DFT results

transition-state theory on rev-vdW-DF2//r²SCAN+rVV10 run on amorphous SiO2 with 4.1 OH per nm², reaction O-H* + Hf(NMe2)4 → O-Hf(NMe2)3* + HNMe2 (Hf(NMe2)4 = tetrakis(dimethylamido)hafnium) at a full inhibitor layer of CF3COOH (bound by CF3COOH + OH* → C2O2F3* + H2O; 3.4 per nm²), 1.45 nm² cell, gas at 10 Pa (remark: not checked against measurements; from a constrained structure, not a true saddle; one patch of a glass that a learned potential made; the slab has a lower form; with estimated vibrations) finished: base-10 logarithm of the unimolecular rate constant from the adsorbed state in s⁻¹ at 250 °C = 6.2
transition-state theory on rev-vdW-DF2//r²SCAN+rVV10 run on bare W(110) slab, reaction [C11H19O2]* + HfCl4 → Cl* + [C11H19O2]HfCl3* at a full inhibitor layer of 2,2,6,6-tetramethyl-3,5-heptanedione (enol) (bound by Hthd → C11H19O2* + ½ H2; 1.3 per nm²), 1.48 nm² surface unit cell, gas-phase pressure of 10 Pa (remark: not checked against measurements; from a constrained structure, not a true saddle; the top may be a constrained point on the way into the layer; with estimated vibrations) finished: base-10 logarithm of the unimolecular rate constant from the adsorbed state in s⁻¹ at 250 °C = 3.6
transition-state theory on rev-vdW-DF2//r²SCAN+rVV10 run on bare Ru(0001), reaction Ru(dmbd)(CO)3 → C9H9O3Ru* + H* (by C-H scission; Ru(dmbd)(CO)3 = tricarbonyl(2,3-dimethylbutadiene)ruthenium) at a full inhibitor layer of acetic acid (bound by AcOH → C2H3O2* + ½ H2; 7.6 per nm²), 1.57 nm² cell, gas at 10 Pa (remark: not checked against measurements; from a constrained structure, not a true saddle; the inhibitors move aside, over an unknown barrier; with estimated vibrations) finished: base-10 logarithm of the unimolecular rate constant from the adsorbed state in s⁻¹ at 250 °C = -39.5
transition-state theory on HSE06-D3(BJ)//r²SCAN+rVV10 run on amorphous TiO2 with 4.1 OH per nm², reaction O-[C4H12NSi]* + Ti(NMe2)4 → O-Ti(NMe2)3* + [C4H12NSi]NMe2* (Ti(NMe2)4 = tetrakis(dimethylamido)titanium) at a full inhibitor layer of bis(dimethylamino)dimethylsilane (bound by SiMe2(NMe2)2 + H* → SiC4H12N* + C2H7N; 2.0 per nm²), less one molecule per cell,, 1.46 nm² cell, gas at 10 Pa (remark: not checked against measurements; from a constrained structure, not a true saddle; one patch of a glass that a learned potential made; the true top may be higher; with estimated vibrations) finished: base-10 logarithm of the unimolecular rate constant from the adsorbed state in s⁻¹ at 250 °C = -5.7
transition-state theory on rev-vdW-DF2//r²SCAN+rVV10 run on amorphous HfO2 with 6.7 OH per nm², reaction O-H* + benzaldehyde → O-(benzaldehyde·H)*, 1.19 nm² cell, gas at 10 Pa (remark: this method missed its lab check on sticking probabilities; one patch of a glass that a learned potential made; with estimated vibrations) finished: base-10 logarithm of the unimolecular rate constant from the adsorbed state in s⁻¹ at 250 °C = 2.1
transition-state theory on optB88-vdW//r²SCAN+rVV10 run on bare Cu(111) slab, reaction AlMe2(OiPr) → C5H12AlO* + H* (by C-H scission; AlMe2(OiPr) = isopropoxodimethylaluminium) at a full inhibitor layer of acetylacetone (enol) (bound by Hacac → C5H7O2* + ½ H2; 2.7 per nm²), 1.48 nm² surface unit cell, gas-phase pressure of 10 Pa (remark: not checked against measurements; the inhibitors move aside, over an unknown barrier; with estimated vibrations) finished: base-10 logarithm of the unimolecular rate constant from the adsorbed state in s⁻¹ at 250 °C = -8.3
transition-state theory on rev-vdW-DF2//r²SCAN+rVV10 run on amorphous Si3N4 surface with 4.3 NH2 nm⁻² and 4.3 NH nm⁻², reaction N-H* + RuO4 → N-RuO3(OH)*, 1.16 nm² surface unit cell, gas-phase pressure of 10 Pa (remark: this method missed its lab check on sticking probabilities; a lower path may exist; a spin crossing wasn't calculated; an electron probably moves on adsorption; its edge-sharing tetrahedra may be unusually reactive; its electronic state is in doubt; one patch of a glass that a learned potential made; the slab has a lower form; with estimated vibrations) finished: base-10 logarithm of the unimolecular rate constant from the adsorbed state in s⁻¹ at 250 °C = 2.7
transition-state theory on optB88-vdW//r²SCAN+rVV10 run on amorphous Al2O3 with 7.2 OH/nm², reaction [C4H4N]* + MoO2Cl2 → Cl* + [C4H4N]MoO2Cl at a full inhibitor layer of pyrrole (bound by pyrrole + OH* → C4H4N* + H2O; 2.7 per nm²), less one molecule per cell,, 1.11 nm² surface unit cell, gas-phase pressure of 10 Pa (remark: not checked against measurements; from a constrained structure, not a true saddle; one patch of a glass that a learned potential made; the slab has a lower form; with estimated vibrations) finished: base-10 logarithm of the unimolecular rate constant from the adsorbed state in s⁻¹ at 400 °C = 3.7
transition-state theory on optB88-vdW//r²SCAN+rVV10 run on clean TiN(100), reaction Mo(cht)(CO)3 → C10H7MoO3* + H* (by C-H scission, on the surface's metal atoms; Mo(cht)(CO)3 = tricarbonyl(cycloheptatriene)molybdenum) at a full inhibitor layer of butylphosphonic acid (bound by BuPO3H2 → PC4H10O3* + ½ H2; 5.6 per nm²), 1.78 nm² surface unit cell, gas-phase pressure of 10 Pa (remark: not checked against measurements; a surface atom is drawn up, over an unknown barrier; from a constrained structure, not a true saddle; its electronic state is in doubt; with estimated vibrations) finished: base-10 logarithm of the unimolecular rate constant from the adsorbed state in s⁻¹ at 250 °C = -83.1
transition-state theory on optB88-vdW//r²SCAN+rVV10 run on Si(110) at 1 ML H coverage (one H on every top-layer Si), reaction Si-H* + SiH3Cl → Si-SiH2Cl* + H2, 1.25 nm² surface unit cell, gas-phase pressure of 10 Pa (remark: r2SCAN+rVV10 missed its lab check on sticking probabilities; with estimated vibrations) finished: base-10 logarithm of the unimolecular rate constant from the adsorbed state in s⁻¹ at 250 °C = -9.4